Computed values

Pd2Ni2SiGe3 [Pm], -2% biaxial strain in the (001) plane by GGA-PBE -> volume 14.6 Å³/atom